Calculated properties

We ran r²SCAN on Ir4Cu2Ga9 (P31m, #157) and found that its magnetization M is 0.00 μB per atom.
When Ba5Bi2Te2 (R3, #146) is calculated with r2SCAN+rVV10, the mass per unit volume is 5.88 g cm⁻³, the E_hull (compound itself excluded from the hull) is 40 meV/atom and the cohesive energy is 3.95 eV/atom.
When BaMg5Nb5O17(PO4) (P1, #1) (spin-restricted) is calculated with r2SCANh, the calculated energy band gap is 4.92 eV.
We ran r²SCAN on CsPd2As2(001) surface (C2/m, #12) and found that its surface energy per unit area is 0.30 J m⁻².
We ran HSE06 on Be3GePN5 (Pna21, #33) and found that its calculated direct band gap is 6.38 eV and its calculated E_gap with SO coupling is 6.33 eV.
We ran r2SCAN+rVV10 on RbGaTe2 (I4/mcm, #140) and found that its mass per unit volume is 5.08 g cm⁻³ and its cohesive energy is 3.06 eV/atom.
When CsGa(NH2)F3 (P212121, #19) is calculated with HSE06, the calculated energy band gap is 5.42 eV.
When Ra2InSb2F(100) surface (P42/mcm, #132) is calculated with r2SCAN+rVV10 (remark: may be polar), the surface energy per unit area is 0.70 J m⁻².
We ran HSE06 on TlBi7In3IrTa4O28 (P1, #1) and found that its average volume per atom is 14.1 A^3/atom.
When AgPbAuO2 (C2/c, #15) is calculated with r²SCAN, the magnetization M is 0.00 μB per atom.
When LiNi6Ga5O16 (C2, #5) is calculated with r²SCAN, the ΔEf is -1.62 eV/atom.
When CaYMnNbO6 (Pc, #7) is calculated with r²SCAN, the magnetization M is 0.00 μB per atom.